When Sr2PrCr3O8 [P4/mmm, no. 123] is calculated with PBE+U, the ΔE_f is -2.8 eV/atom.
We ran PBE on Ba3PbMn4O12 [P-3m1] (remark: not the ground state) and found that its ΔE_f is -2.0 eV/atom.
We ran PBE+D2 on SrTiN2 [P4/nmm, no. 129] and found that its ΔE_f is -1.6 eV/atom.
We ran optB88-vdW on Ni6SbTe2 [I4mm, no. 107] and found that its ΔE_f is -0.1 eV/atom.
We ran PBE on SrPd5 [P6/mmm, no. 191] (remark: doubtful: it includes the strain energy of another functional's geometry) and found that its ΔE_f is -0.3 eV/atom.
When LiPdCu [Imma, no. 74] is calculated with LDA (remark: doubtful: it includes the strain energy of another functional's geometry), the ΔE_f is -0.2 eV/atom.
We ran PBE on Cs2AgScCl6 [P-3m1, no. 164] and found that its ΔE_f is -2.0 eV/atom.
When GeAs2S2Te2 [Imm2, no. 44] is calculated with PET-OMat-S (machine-learned potential), the ΔE_f is 0.0 eV/atom.
When GaAlAs2 [P3m1] (P3m1 order with 33% unlike pairs) is calculated with LDA (remark: doubtful: it includes the strain energy of another functional's geometry), the ΔE_f is -0.4 eV/atom.
We ran LDA on CdHg2Te3 [C222, no. 21] and found that its ΔE_f is -0.2 eV/atom.
We ran PBEsol on CaCdAsCl [P-6m2, no. 187] and found that its ΔE_f is -1.1 eV/atom.
When B3NPAs [P3m1, no. 156] is calculated with PBE, the ΔE_f is 0.0 eV/atom.